DFT results

According to PBEsol, Cs2NaIrCl6 (space group P-3m1) has a hole eff. mass (directional harmonic avg.) of 3.167 m_0, a Hill shear modulus of 6.21 GPa, a Young's modulus E in the Hill approximation of 15.09 GPa, an elastic tensor component C11 of 23.13 GPa and an elastic tensor component C12 of 6.69 GPa.
According to MS0, K2LiOCl (space group P4/mmm) (remark: doubtful) has a hole eff. mass (directional harmonic avg.) of 2.157 m_0.
At the TASK level, LuMgPO (space group R-3m) shows a hole eff. mass (directional harmonic avg.) of 0.649 m_0.
According to WC, KTaN2 (space group I-42d) has a hole eff. mass (directional harmonic avg.) of 0.941 m_0.
At the revTPSS level, KCuS (space group P-6m2) shows a hole eff. mass (directional harmonic avg.) of 0.421 m_0.
According to HISS, ordered Ga0.25Al0.75As0.75Sb0.25 (space group Amm2) has a hole eff. mass (directional harmonic avg.) of 0.241 m_0, a Hill shear modulus of 44.58 GPa, a Young's modulus E in the Hill approximation of 111.1 GPa, a VRH Poisson's ratio of 0.246, an empirical Vickers hardness estimate of 6.731 GPa and a vL (polycrystal) of 5.568 km s⁻¹.
According to LDA, BaPb3Se4 (space group Cmmm) (remark: doubtful) has a hole eff. mass (directional harmonic avg.) of 0.120 m_0.
At the PBEsol level, GaAl4P4N (space group P1) shows a hole eff. mass (directional harmonic avg.) of 0.419 m_0, a Hill shear modulus of 53.62 GPa, a Young's modulus E in the Hill approximation of 136.6 GPa, a maximum zone-centre phonon frequency ω_max of the modelled cell of 612.7 cm^-1, a mixing enthalpy with respect to I-4 GaAl4P5 and I-4 GaAl4N5 of 81.39 meV atom⁻¹ and a VRH Poisson's ratio of 0.274.
According to r²SCAN, Ba4OSe3 (space group R-3m) has a hole eff. mass (directional harmonic avg.) of 0.594 m_0.
At the r²SCAN level, ordered CdS0.625Te0.375 (space group P3m1) (remark: doubtful: the gap is so narrow that the bands may be inverted) shows a hole eff. mass (directional harmonic avg.) of 0.274 m_0.
At the r²SCAN level, Cd2Be2S3Se (space group R3m) shows a hole eff. mass (directional harmonic avg.) of 0.531 m_0.
At the r2SCAN+rVV10 level, LiLuSeTe (space group P3m1) shows a hole eff. mass (directional harmonic avg.) of 0.349 m_0.
At the GAM level, HgIn4P4Se (space group R3m) shows a hole eff. mass (directional harmonic avg.) of 0.163 m_0.
According to PBEsol, B7N4P3 (space group I-4m2) (remark: doubtful) has a hole eff. mass (directional harmonic avg.) of 0.313 m_0.
At the r²SCAN level, In3PAs2 (space group Imm2) shows a hole eff. mass (directional harmonic avg.) of 0.078 m_0, a Hill shear modulus of 30.86 GPa, a Young's modulus E in the Hill approximation of 79.22 GPa, a VRH Poisson's ratio of 0.283 and an empirical Vickers hardness estimate of 4.660 GPa.
At the r²SCAN level, CaCdZn2Se4 (space group Pmm2) shows a hole eff. mass (directional harmonic avg.) of 0.835 m_0.